DFT results

compound; symmetry; case; theory; remark; result
hexagonal close-packed Re; -; +1.5% (0001) biaxial strain, out-of-plane dimension fixed; DFT (PBEsol); without LO-TO splitting; ω_max(Γ) 110 cm-1
tetragonal ordered Cs0.5Li0.5AuCl3; No. 119; -; PBEsol+D3(BJ); -; formation enthalpy -0.96 eV per atom